| Crystal | Symmetry | Theory | Remark | Formation enthalpy [eV per atom] | experimental value |
|---|---|---|---|---|---|
| Al₄CoIr | Cmmm, #65 | MACE-MPA-0 (machine-learned potential) | - | -0.6 | - |
| PtW | Pmma, #51 | GGA-PBE | - | -0.2 | - |
| hexagonal GST225 | P3̄m1, #164 | PET-OMat-S (machine-learned potential) | doubtful: it includes the strain energy of another functional's geometry | -0.1 | formation enthalpy -96.16 kJ/mol (layered tetradymite-like, 298 K, silver-saturated, extrapolated from 455-505 K, EMF of galvanic cells) |
| Ag₇Au | Pmm2, #25 | GGA-PBEsol | - | 0.0 | - |